Computed values

## RuAl(110)/O-terminated α-quartz SiO2(0001) coincidence interface with Cu substituted on Al sites, one solute atom per 1.26 nm², matched at 10:6 surface cells, rotated by 0°, SiO2 strained by 1.1% and -1%
DFT-r2SCAN results
remark: not checked against measurements; an idealized interface, with no sites tried inside the SiO2; the partner has distorted; may not be fully relaxed; the host has moments that may be an artifact; the interface was relaxed in a higher electronic state
E_seg at the most stable segregation site, relative to a substitutional site in bulk RuAl (negative if bound): -0.76 eV

## Cu substituting for Al at the coincidence interface of RuAl(110) with N-terminated TiN(111), one solute atom per 1.64 nm², matched at 13:21 surface cells, rotated by 11.3°, TiN strained by 1.7% and -1.2%
RPBE results
remark: not checked against measurements; an idealized interface, with no sites tried inside the TiN
E_seg at the most stable segregation site, relative to a substitutional site in bulk RuAl (negative if bound): -0.20 eV

## Ti substituting for Ru at the Σ5 (210)[001] symmetric tilt grain boundary in CsCl-type RuAl, substituting on the most compressed Ru site, one solute atom per 1.19 nm²
DFT-r2SCAN results
remark: not checked against measurements
energy of the segregated solute minus that of the solute on a substitutional site in bulk RuAl: 0.15 eV

## Si_Ru substitutional defect at the RuAl(110)/Ti(0001) coincidence-lattice interface, substituting on the most open Ru site, one solute atom per 1.26 nm², matched at 10:18 surface cells, rotated by 5.3°, Ti strained by -2.2% and -4.2%
DFT-r2SCAN results
remark: not checked against measurements; an idealized interface, with no sites tried inside the Ti
energy of the segregated solute minus that of the solute on a substitutional site in bulk RuAl: 0.30 eV